According to GGA-PBEsol, an InAl3P2As2(11-20) slab (space group R3m, no. 160) (4.0 Å thick layer) has a valence band maximum below the vacuum level of 5.70 eV.

According to HSE06 hybrid DFT, an As_{Ga}^{0} center (site 1 of 3) in InGa3Al4As8 (space group Pm, no. 6) (32-atom supercell, elemental reference states) (remark: doubtful: it includes the strain energy of another functional's geometry) has a formation enthalpy of 2.28 eV.

According to rev-vdW-DF2, a Cs2TcBr4I2(101) slab (space group I4/mmm, no. 139) (12.4 Å thick layer) (remark: doubtful: it includes the strain energy of another functional's geometry) has a surface energy γ of 0.17 J/m^2.

According to r2SCAN meta-GGA, CaGaI3 (space group C2/m) has a reciprocal of the direction-averaged inverse hole effective mass of 0.980 m_e.

According to HISS, AuSn3 (space group C2, no. 5) has a near-Fermi-level density of states (DOS, window half-width ≈ 0.4 eV) of 0.369 states/eV per atom.

At the vdW-DF-cx level, the (0001) surface of Ba3Sr3Ca (space group P63/m) (6.9 Å film) (remark: doubtful) shows a work function φ of 0.83 eV.

According to HSE06 hybrid DFT, a Bi_{W} center in WO3 (space group P-421m, no. 113) (25% Bi-doped) (remark: doubtful) has a total magnetization of the cell of 1 Bohr magnetons.

At the r2SCAN+D3(BJ) level, a V_{Pd}^{0} center (site 1 of 4) in LaY2Pd9 (space group P4/mmm, no. 123) (calculated in a cell of 24 atoms) shows a near-Fermi-level density of states (DOS, window half-width ≈ 0.4 eV) of 0.340 states/eV per atom.

According to GGA-PBEsol, a neutral Mg-on-Pb antisite (site 1 of 2) in MgPb4Se5 (space group C2/m) (30-atom cell, from the pure elements) has a formation enthalpy of -1.25 eV.

At the MACE-MPA-0 (machine-learned potential) level, a V_{Hf}^{0} center (site 3 of 4) in Hf2Se3Te (space group P3m1, no. 156) (36-atom supercell, elemental reference states) (remark: doubtful: it includes the strain energy of another functional's geometry) shows a formation enthalpy of 4.57 eV.

At the PBEsol+U level, a Sc2CrF8(110) slab (space group C2/m, no. 12) (15.3 Å thick layer) shows a calculated electronic band gap of 2.01 eV.

According to GGA-PBEsol, MnFe3 (space group P63/mmc) (remark: doubtful) has a lowest zone-centre optic mode frequency (negative when imaginary) of 165.1 cm^-1.

According to PET-OMat-S (machine-learned potential), MgIr2Sn2 (space group P-3m1, no. 164) has a ΔEf of -0.31 eV/atom.

At the r2SCAN meta-GGA level, Li3Ag8 (space group C2/m, no. 12) shows a ΔEf of -0.13 eV/atom.

At the r2SCAN meta-GGA level, a Hf_{Nb} center (site 2 of 2) in beta-BiNbO4 (1 out of 4) shows a lattice parameter a of 5.507 angstrom, a lattice parameter b of 7.709 angstrom, a c of 7.808 angstrom, an average nearest-neighbor distance at the 6-coordinate dopant site of 2.092 angstrom and a volume change per atom of -1.434 %.

According to HSE06+D3(BJ), ZrNbI6 (space group C2/m, no. 12) has a calculated electronic band gap of 0.00 eV.

According to r2SCAN meta-GGA, the (110) surface of IrCoPtAl (space group P4mm) (5.9 Å film) has a near-Fermi-level density of states (DOS, window half-width ≈ 0.2 eV) of 0.537 states/eV per atom, a degree of spin polarisation around EF of -32.54 % and a maximum local spin moment of 2.255 Bohr magnetons.

According to WC, a Sn_{In} center (site 1 of 5) in In5AlP2As4 (space group P1, no. 1) (1 out of 15) has a calculated energy gap between occupied and unoccupied states of 0.000 eV.

According to r2SCAN meta-GGA, MgZrRhZn (space group F-43m, no. 216) has a lattice parameter a of 6.457 angstrom, a D_calc of 7.003 g/cm^3, a nearest-neighbor distance averaged over all atoms of 2.796 angstrom and a closest atom–atom distance of 2.796 angstrom.

At the GGA-PBEsol level, TiV3N (space group P4/mmm, no. 123) shows a D_calc of 5.805 g/cm^3, a nearest-neighbor distance averaged over all atoms of 2.114 angstrom, an average distance d_avg from Ti to the 2 nearest atoms of 2.068 angstrom and an average distance d_avg from V to the 2 nearest atoms of 2.193 angstrom.

At the MACE-MPA-0 (machine-learned potential) level, the (110) surface of Ti4CuZn (space group P4/mmm) (10.3 Å film) shows a surface energy γ of 1.64 J/m^2.

At the GGA-PBEsol level, SrRuAlO6 (space group P312, no. 149) shows an average volume per atom of 12.9 Å^3/atom.

According to HSE06 hybrid DFT, Fe2RuIr8 (space group C2/m, no. 12) (remark: not the ground state) has a magnetic moment of 0.59 μB per atom.

At the r2SCAN+SOC level, a SrAg2SbAs(100) slab (space group P4/nmm, no. 129) (4.6 Å thick layer) (remark: doubtful) shows a near-Fermi-level density of states (DOS, window half-width ≈ 0.2 eV) of 0.505 states/eV per atom.

At the GGA-PBEsol level, the (11-20) surface of Ga3Al2N2As3 (space group R3m) (3.7 Å film) shows a CBM depth below vacuum of 3.40 eV.

According to GGA-PBEsol, a V_{Ti}^{0} center (site 1 of 3) in Ti5Ta2Nb (space group Fmm2, no. 42) (32-atom supercell, elemental reference states) has a formation enthalpy of 2.19 eV.

According to HSE06 hybrid DFT, a neutral P vacancy (site 2 of 3) in In2Ga3P5 (space group C2) (30-atom cell, from the pure elements) (remark: doubtful: it includes the strain energy of another functional's geometry) has a formation enthalpy of 3.65 eV.

According to rVV10, Hf2TeS3 (space group P-3m1, no. 164) has an average volume per atom of 25.4 Å^3/atom.

At the HISS level, a Sc4AgCu(110) slab (space group P4/mmm, no. 123) (9.1 Å thick layer) shows a calculated electronic band gap of 0.00 eV.

At the HSE06 hybrid DFT level, a neutral Si vacancy (next to 4 Ge) in Ge7Si5C2 (space group R3m) (42-atom cell) shows a near-Fermi-level density of states (DOS, window half-width ≈ 0.4 eV) of 0.134 states/eV per atom.

According to HSE06 hybrid DFT, CaRhZn (space group Pnma, no. 62) (remark: doubtful: it includes the strain energy of another functional's geometry) has a ΔEf of -0.50 eV/atom.

At the MS-B86bl level, Hf2W2C3Si (space group P63/mmc, no. 194) (remark: doubtful: it includes the strain energy of another functional's geometry) shows a ΔEf of -0.27 eV/atom.